Computed values

1. Mo(110) (clean surface), intact adsorbed Mo(C6H6)2, θ = 0.89 nm⁻²: r²SCAN on r²SCAN+rVV10 geometries (remark: partly dissociated, with a bond stretched by over 18%) work function Φ of the adsorbate/substrate system 3.45 eV
2. Pt(111) (clean surface), adsorbed product of the step BCl3 → BCl2* + Cl*, θ = 0.94 nm⁻²: r²SCAN on r²SCAN+rVV10 geometries (remark: the program warned about the relaxation's electronic state; the product may have lower forms) work function Φ of the adsorbate/substrate system 5.65 eV
3. (111)-oriented TiN with O on every N site of the next growth layer and H attached to one of every three such O atoms, adsorbed product of the step O-H* + TiCl4 → O-TiCl3* + HCl, θ = 1.08 nm⁻²: r²SCAN on r²SCAN+rVV10 geometries (remark: an idealized termination; the product may have lower forms) work function Φ of the adsorbate/substrate system 5.45 eV